First-principles data

Within harmonic transition-state theory on RPBE//rev-vdW-DF2, the elementary step AlH(CH₃)₂I* → Al(CH₃)₂I* + H* on the Al-terminated (110) surface of γ-TiAl (remark: an adsorbate has partly split; a reactant or product has no intact minimum) is found to have a log10(k_1/s⁻¹), forward step, T = 200 °C of 13.0, a log10(k_1/s⁻¹), forward step, T = 300 °C of 13.1 and a log10(k_1/s⁻¹), forward step, T = 400 °C of 13.1.